oxygen vacancy (V_O) close to the interface between amorphous SiO2 and amorphous InGaZnO4, 1.3 Å into the amorphous SiO2 from interface 2, total charge +1, reaction: among the atoms of Si-H-Si, a step that breaks In-O, Zn-O, Zn-O, O-Si and Si-H and forms In-O, Zn-O, Si-Si and O-H
functional: HISS
remark: one path at one site in one model; an end point may not be fully relaxed; the path dips below its end; the products have a lower arrangement; not checked against measurements
reaction energy (final less initial state): 3.14 eV

Si4O5N2 on Si(001), Si dangling bond (backed by three Si, a centre of the Pb family) near the interface, 0.9 Å into the Si from interface 1, total charge 0, reaction: Si• + HF → Si-F + H
functional: LC-ωPBE
remark: one path at one site in one model; the released atom ends up bonded, not free; an end point may not be fully relaxed; the path dips below its start; not checked against measurements
reaction energy (final less initial state): -0.51 eV

regular Ga-O bonding site near the all-amorphous interface of HfO2 on InGaZnO4, 1.4 Å into the amorphous InGaZnO4 from interface 1, total charge 0, reaction: among the atoms of Ga-O + H2, a step that breaks Ga-H, Ga-H and O-H and forms Ga-H, Ga-H and O-H
functional: DFT (r2SCAN)
remark: one path at one site in one model; not checked against measurements
reaction energy (final less initial state): -0.41 eV

silicon dangling bond with two Si neighbors and one O neighbor, near the interface of a HfO2/SiO2 bilayer on Si(001), 0.6 Å into the Si from interface 1, the upper (001) face of Si against SiO2, total charge 0, reaction: Si• + H2S → Si-SH + H
functional: r2SCAN+rVV10
remark: one path at one site in one model; the released atom ends up bonded, not free; not checked against measurements
reaction energy (final less initial state): -1.06 eV

oxygen atom at a regular site near the amorphous HfO2/amorphous In2O3 interface, 6.5 Å into the amorphous In2O3 from interface 1, total charge +1, reaction: O-H → H on another O, sought towards the channel's middle
functional: HISS
remark: one path at one site in one model; the reactants have a lower arrangement; the products have a lower arrangement; not checked against measurements
reaction energy (final less initial state): 0.13 eV

N-Si2 dangling bond near the polar Al0.25Ga0.75N/Si3N4 interfaces, 1.8 Å into the amorphous Si3N4 from interface 2, the N face, (000-1), of Al0.25Ga0.75N against Si3N4, total charge 0, reaction: among the atoms of N• + H2, a step that breaks N-H and N-H and forms N-Si, N-H and Si-H
functional: r2SCAN+rVV10
remark: one path at one site in one model; the products have a lower arrangement; not checked against measurements
reaction energy (final less initial state): 1.80 eV

As DB (AsGaIn back-bonded) near Al2O3/In0.5Ga0.5As(001) with As termination, 1.3 Å into the In0.5Ga0.5As from interface 1, the upper As-terminated (001) face of In0.5Ga0.5As against Al2O3, total charge 0, reaction: As-H → bare As + H in a nearby bond
functional: HISS
remark: one path at one site in one model; the bonds that change differ from those named; not checked against measurements
reaction energy (final less initial state): 0.53 eV

N vacancy near the interface of Si3N4 on the polar faces of GaN, 5.3 Å into the amorphous Si3N4 from interface 2, the N face, (000-1), of GaN against Si3N4, total charge +2, reaction: H in the N vacancy → the vacancy + H on a nearby anion
functional: DFT (r2SCAN)
remark: one path at one site in one model; not checked against measurements
reaction energy (final less initial state): 0.48 eV

an O vacancy near the interface of orthorhombic Hf0.5Zr0.5O2(100) on amorphous SiO2, 0.7 Å into the orthorhombic Hf0.5Zr0.5O2 from interface 1, total charge 0, reaction: the O vacancy + H2 → 2 H on its cations
functional: hybrid DFT (HSE06)
remark: one path at one site in one model; the start was held apart, and is no minimum; the H2 is bound to the site; not checked against measurements
reaction energy (final less initial state): -2.05 eV

regular Ga-O bonding site near the all-amorphous interface of Al2O3 on InGaZnO4, 2.3 Å into the amorphous InGaZnO4 from interface 1, total charge 0, reaction: among the atoms of Ga-O + HF, a step that breaks Ga-O and O-H and forms O-H
functional: r2SCAN+rVV10
remark: one path at one site in one model; not checked against measurements
reaction energy (final less initial state): -0.14 eV

regular Si-O bonding site near the all-amorphous interface of HfO2 on SiO2, 1.3 Å into the amorphous SiO2 from interface 1, total charge 0, reaction: Si-O + HF → Si-F + H-O
functional: HISS
remark: one path at one site in one model; an end point may not be fully relaxed; the path dips below its start; not checked against measurements
reaction energy (final less initial state): 1.19 eV

Si DB with three C nearest neighbours near the interface of SiO2/4H-SiC, polar faces, 0.8 Å into the 4H-SiC from interface 1, the Si face, (0001), of 4H-SiC against SiO2, total charge 0, reaction: Si• + NH3 → Si-NH2 + H
functional: HISS
remark: one path at one site in one model; an end point may not be fully relaxed; the path dips below its start; not checked against measurements
reaction energy (final less initial state): 1.88 eV

an O vacancy near the interface of amorphous Al2O3 on amorphous InGa3Zn2O8, 0.4 Å into the amorphous Al2O3 from interface 2, total charge +2, reaction: H in the O vacancy + H on a nearby anion → the vacancy + H2
functional: HISS
remark: one path at one site in one model; the H2 is bound to the site; an end point may not be fully relaxed; the end is hardly a minimum; the path dips below its start; the reactants have a lower arrangement; not checked against measurements
reaction energy (final less initial state): 0.55 eV

O₂Si≡Si• centre near the SiO2/Si(111) interface, 1.4 Å into the amorphous SiO2 from interface 1, total charge 0, reaction: Si• + NH3 → Si-NH2 + H
functional: LC-ωPBE
remark: one path at one site in one model; the released atom ends up bonded, not free; an end point may not be fully relaxed; the path dips below its end; not checked against measurements
reaction energy (final less initial state): -0.86 eV

oxygen vacancy near the Al2O3/Si(001) interface, 0.2 Å into the amorphous Al2O3 from interface 1, the upper (001) face of Si against Al2O3, total charge 0, reaction: among the atoms of the O vacancy + H2, a step that breaks Si-Si, Al-O, O-Al, O-Al and H-H and forms Si-H, Si-H, Si-H and Al-H
functional: hybrid DFT (HSE06)
remark: one path at one site in one model; not checked against measurements
reaction energy (final less initial state): 0.59 eV

near-interface N dangling bond with three Ga back bonds for SiO2 on polar-oriented GaN, 1.0 Å into the GaN from interface 2, the N face, (000-1), of GaN against SiO2, total charge 0, reaction: N• + H2 → N-H + H
functional: DFT (r2SCAN)
remark: one path at one site in one model; the reactants have a lower arrangement; the products have a lower arrangement; not checked against measurements
reaction energy (final less initial state): -0.54 eV

near-interfacial As-centered dangling bond (back-bond atoms: 2 Ga) in Al2O3-covered, As-terminated GaAs(001), 0.7 Å into the GaAs from interface 1, the upper As-terminated (001) face of GaAs against Al2O3, total charge +1, reaction: As-H + H in a bond of the channel → bare As + H2
functional: HISS
remark: one path at one site in one model; the bonds that change differ from those named; an end point may not be fully relaxed; the path dips below its start; the reactants have a lower arrangement; not checked against measurements
reaction energy (final less initial state): -0.76 eV

an N dangling bond (backed by three Ga) near the interface of SiO2 on the polar faces of Al0.25Ga0.75N, 0.9 Å into the Al0.25Ga0.75N from interface 2, the N face, (000-1), of Al0.25Ga0.75N against SiO2, total charge 0, reaction: N• + H2 → N-H + H
functional: DFT (r2SCAN)
remark: one path at one site in one model; not checked against measurements
reaction energy (final less initial state): -0.31 eV

near-interface Si dangling bond with two Si and one O back-bonds at SiO2 on Si-strained Si0.75Ge0.25(001), 0.7 Å into the Si0.75Ge0.25 from interface 2, total charge +1, reaction: among the atoms of Si-H + H on an anion, a step that breaks O-H and forms H-H
functional: HISS
remark: one path at one site in one model; the H2 is bound to the site; the same calculation in HSE06 missed its lab check
reaction energy (final less initial state): 0.18 eV

In dangling bond (back-bonded to two P and one O) near the HfO2/In-terminated InP(001) interface, 0.9 Å into the InP from interface 2, the lower cation-terminated (001) face of InP against HfO2, total charge +1, reaction: In-H + H in a bond of the channel → bare In + H2
functional: hybrid DFT (HSE06)
remark: one path at one site in one model; the bonds that change differ from those named; the reactants have a lower arrangement; the products have a lower arrangement; not checked against measurements
reaction energy (final less initial state): -0.81 eV

oxygen atom at a regular site near the amorphous Al2O3/amorphous InGaZn4O7 interface, 3.8 Å into the amorphous InGaZn4O7 from interface 2, total charge +1, reaction: among the atoms of O-H, a step that breaks Zn-O, Zn-O and O-H and forms Zn-O and O-H
functional: DFT (r2SCAN)
remark: one path at one site in one model; not checked against measurements
reaction energy (final less initial state): 0.46 eV

Si dangling bond (backed by two O and one Ge) near the interface of SiO2 on Ge(001), 1.1 Å into the amorphous SiO2 from interface 2, total charge +1, reaction: Si-H + H in a bond of the channel → bare Si + H2
functional: hybrid DFT (HSE06)
remark: one path at one site in one model; the bonds that change differ from those named; this method missed its lab check
reaction energy (final less initial state): -0.42 eV

a Si dangling bond (backed by two Ge and one O) near the interface of HfO2/SiO2 on Si0.75Ge0.25(001) strained to Si, 0.4 Å into the Si0.75Ge0.25 from interface 4, the lower (001) face of Si0.75Ge0.25 against SiO2, total charge 0, reaction: among the atoms of Si-H + HCl, a step that breaks Si-H, O-H and Hf-Cl and forms Si-Cl and H-H
functional: HISS
remark: one path at one site in one model; the products have a lower arrangement; not checked against measurements
reaction energy (final less initial state): 1.28 eV

regular In-O bonding site near the all-amorphous interface of Al2O3 on In3GaZn2O8, 3.3 Å into the amorphous In3GaZn2O8 from interface 2, total charge 0, reaction: among the atoms of In-O + HF, a step that breaks Zn-O and O-H and forms Zn-O, Zn-O and O-H
functional: hybrid DFT (HSE06)
remark: one path at one site in one model; not checked against measurements
reaction energy (final less initial state): -0.29 eV

a Si dangling bond (backed by three Si) near the interface of Si2N2O on Si(001), 1.0 Å into the Si from interface 2, total charge 0, reaction: Si• + HF → Si-F + H
functional: LC-ωPBE
remark: one path at one site in one model; the released atom ends up bonded, not free; an end point may not be fully relaxed; not checked against measurements
reaction energy (final less initial state): -0.58 eV

regular Ge–Ge pair bond in the near-interface region of GeO2 on Ge(001), 1.1 Å into the Ge from interface 1, total charge 0, reaction: among the atoms of Ge-Ge + NH3, a step that breaks Ge-Ge, Ge-Ge, Ge-N and N-H and forms Ge-H, Ge-N and Ge-H
functional: hybrid DFT (HSE06)
remark: one path at one site in one model; not checked against measurements
reaction energy (final less initial state): 2.72 eV